DFT results

We ran DFT (r2SCAN) on the (0001) rhombohedral CuTi2S4 surface (outermost layer Cu, subsurface 4 S) and found that its E_vac − E_F is 4.92 eV.

When the (21-30) Y5Zr3Ni16As12 surface (space group P-62m) (outermost layer YAs, subsurface YNi) is calculated with DFT (r2SCAN), the E_vac − E_F is 3.58 eV.

We ran DFT (r2SCAN) on the (10-11) surface of Cr5Si3B (space group P63/mcm) (ending in CrSi over CrSi and CrSi) and found that its E_vac − E_F is 4.39 eV.

We ran DFT (r2SCAN) on the (100) La3C3Cl2 surface (space group P21/c) (outermost layer Cl, subsurface Cl and La) and found that its E_vac − E_F is 3.09 eV.

We ran DFT (r2SCAN) on the (101) Ho6Co2Al surface (space group Immm) (outermost layer half a layer of Al, subsurface Co) and found that its E_vac − E_F is 3.63 eV.

When the (001) surface of Mg4Ag2In5 (space group P2/m) (ending in MgIn over In) is calculated with DFT (r2SCAN), the E_vac − E_F is 3.97 eV.

We ran r2SCAN+rVV10 on the (103) surface of MgHg4Se5 (space group I-4m2) (ending in Se over Mg) and found that its E_vac − E_F is 6.28 eV.

We ran DFT (r2SCAN) on the (100) surface of CrSi (space group P213) (ending in Cr over Si) and found that its E_vac − E_F is 4.03 eV. Measurements on CrSi (P213) find a work function of 3.47 eV (298 K).

We ran DFT (r2SCAN) on the (101) Ce2WC2 surface (space group P42/mnm) (outermost layer half a layer of Ce, subsurface W) and found that its E_vac − E_F is 2.93 eV.

When the (100) L12 UIn3 surface (outermost layer UIn, subsurface 2 In) is calculated with DFT (r2SCAN), the E_vac − E_F is 3.25 eV.

We ran r2SCAN+rVV10 on the (102) LaAgSb2 surface (space group P4/nmm) (outermost layer LaAgSb, subsurface Sb) and found that its E_vac − E_F is 3.87 eV.

When the (101) surface of Rh2FeSb (space group I4/mmm) (ending in half a plane of Fe over Rh) is calculated with DFT (r2SCAN), the E_vac − E_F is 3.96 eV.

When the (111) V6CoGa surface (space group Pm-3) (outermost layer Ga, subsurface 3 V) is calculated with DFT (r2SCAN), the E_vac − E_F is 4.16 eV.

When the (111) Heusler Ru2MnGa surface (space group Fm-3m) (outermost layer Ga, subsurface Ru) is calculated with DFT (r2SCAN), the E_vac − E_F is 4.72 eV.

We ran DFT (r2SCAN) on the (001) EuIrSi3 surface (space group I4mm) (outermost layer Ir, subsurface 2 Si) and found that its E_vac − E_F is 4.71 eV.

We ran DFT (r2SCAN) on the (111) Heusler Ni2TiGa surface (space group Fm-3m) (outermost layer Ni, subsurface Ga) and found that its E_vac − E_F is 4.03 eV.

We ran DFT (r2SCAN) on the (101) PrMn2Si2 surface (space group I4/mmm) (outermost layer Pr, subsurface Mn) and found that its E_vac − E_F is 2.66 eV.

We ran DFT (r2SCAN) on the (001) LaAgIn5 surface (space group P4/mmm) (outermost layer LaIn, subsurface 2 In) and found that its E_vac − E_F is 2.72 eV.

When the (110) L12 PdCu3 surface (space group Pm-3m) (outermost layer half a layer of Cu, subsurface PdCu) is calculated with DFT (r2SCAN), the E_vac − E_F is 4.68 eV.

We ran DFT (r2SCAN) on the (101) HfTi2Pd4Sb4 surface (space group I-42m) (outermost layer Pd, subsurface TiSb) and found that its E_vac − E_F is 4.14 eV.

We ran DFT (r2SCAN) on the (1-10) Ca8Al3 surface (space group P-1) (outermost layer Ca, subsurface Ca and Ca2Al2) and found that its E_vac − E_F is 3.12 eV.

When the (100) surface of Co5Ni2 (space group C2/m) (ending in Ni over Co and Co) is calculated with DFT (r2SCAN), the E_vac − E_F is 4.47 eV.

We ran r2SCAN+rVV10 on the (110) surface of CuHg2GaSe4 (space group I-4) (ending in Se over HgGa) and found that its E_vac − E_F is 4.20 eV.

We ran DFT (r2SCAN) on the (10-11) surface of Co2Al5 (space group P63/mmc) (ending in Al over 2 Co) and found that its E_vac − E_F is 4.60 eV.